crystal  symmetry  functional  elastic shear modulus [GPa]  E [GPa]
AsHo5S4  #71  r2SCAN  55  139
2H-BaCoO3  #194  r2SCAN  34  93
Hf4ON  P21/c  r²SCAN+rVV10  120  299
PbPd5Si  #123  r2SCAN  57  152
CoMn2O4  #141  r²SCAN+U  60  159
Al4C5Ta2  #166  PBEsol  143  352
O5Pb3Ti  #99  r2SCAN  28  70
Ti3Zn  P63/mmc  r2SCAN  56  142